DFT results

ZrWO₅ in I4mm; DFT (PBEsol); formation energy: -2.57 eV per atom
Sc₂BiAlO₆ in R3; MACE-MPA-0+D3(BJ) (machine-learned potential); formation energy: -2.95 eV per atom
As₂AlB₃N₆ in P3m1; DFT-LDA; formation energy: -0.42 eV per atom
Ga₇N₃As₃P in R3m; DFT (PBE); formation energy: -0.09 eV per atom
CoH₃ in R3̄c; SevenNet-l3i5 (machine-learned potential); formation energy: 0.30 eV per atom
Cd₆SeTe₅ in P3̄m1; PET-MAD-S 1.6 (machine-learned potential); formation energy: -0.45 eV per atom
Fe₄N in Pm3̄m; vdW-DF-C09; formation energy: -0.20 eV per atom [measured: formation enthalpy = -10.5 kJ/mol (298 K)]
LiHgVF6 in P-31c; PBE+U; formation energy: -2.73 eV per atom
Sn3GeSi in R3m; DFT-LDA (remark: doubtful: it includes the strain energy of another functional's geometry); formation energy: 0.13 eV per atom
BaCdAsF in P4/nmm; DFT (PBEsol); formation energy: -2.00 eV per atom
TaRu₃ in Pm3̄m; DFT (PBEsol) (remark: doubtful: it includes the strain energy of another functional's geometry); formation energy: -0.16 eV per atom
SnGeO₄ in Cmmm; r2SCAN meta-GGA (remark: doubtful: it includes the strain energy of another functional's geometry); formation energy: -1.82 eV per atom
Pb₃Sn₂TiO₉ in Pm; TPSS; formation energy: -1.81 eV per atom
CsK2V2F9 in P63/mmc; PBE+U; formation energy: -3.17 eV per atom
Cd4Be2S3Se3 in P3m1; DFT (PBEsol); formation energy: -0.59 eV per atom
SrHfRu₂Si₂ in P4mm; DFT (PBE); formation energy: -0.53 eV per atom